Simulation summary

Calculations on a gallium atom occupying an indium lattice site in cubic ordered In0.25Al0.75P [P-43m, #215] (ordered phase of the alloy) with HSE06 yield a nearest-neighbor Ga-P distance (charge state 0) of 2.38 Å and a Δr(Ga) from the lattice site, q = 0 of 0.00 Å.